DFT results

formula	symmetry	functional	theoretical bandgap energy [eV]
Na2O2	P-62m, hexagonal	DFT-HSE06	3.99
ZnLi2GeTe4	I-4, tetragonal	DFT-HSE06	1.74